First-principles data

magnesium nitride [Ia-3, no. 206], substitutional Pm on the Mg site by HSE06 hybrid DFT (remark: 4f levels left out) → (0/+1) donor level above the valence band 2.72 eV, (0/+1) donor level below the conduction band 0.03 eV